Computed values

Ir3InAl2 in P4/mmm by DFT (r2SCAN) => ħω_p (intraband, unscreened) 5.54 eV, lowest principal unscreened plasma frequency 5.45 eV, lowest plasmon energy 19.86 eV, percentage of solar radiation absorbed by an opaque slab 45 %, visible transmittance T_vis at a film thickness of 10 nm 33 %, hyperbolic bandwidth 0.00 eV
SrAuZn2Ge in No. 107 by DFT (r2SCAN) => mean Bader effective charge QB of Sr 1.42 e, mean Bader effective charge QB of Au -1.11 e, mean Bader effective charge QB of Zn 0.22 e, mean Bader effective charge QB of Ge -0.74 e
CoMnTe in F-43m by DFT (r2SCAN) => mean Bader effective charge QB of Co -0.39 e, mean Bader effective charge QB of Mn 0.76 e, mean Bader effective charge QB of Te -0.37 e
NbVS4 in Pm by r2SCAN+rVV10 => mh at 7° to [001] 2.0 m_e, effective hole mass parallel to b 3.0 m_e, effective hole mass along a direction tilted 7° from the normal to the b–c plane 6.2 m_e
Cs2OsS4 in No. 11 by r2SCAN+rVV10 => theoretical band gap 0.71 eV
K2LaPrS4 in No. 10 by hybrid DFT (HSE06) (remark: 4f levels left out) => theoretical minimum direct band gap 3.30 eV
MgCo2Mn2O8 in No. 44 by r2SCAN+U shifted to the HSE06 gap => static refractive index n(0) 2.31, electronic part of the relative permittivity (εel) 5.34, index of refraction n for 589 nm light 2.43, static electronic birefringence 0.051, birefringence value (Δn) at λ = 589 nm 0.064, νd 14
Y5PtAg4 in P4/mmm by DFT (r2SCAN) => ρ × λ (worst axis) 15.5 ×10⁻¹⁶ Ω m²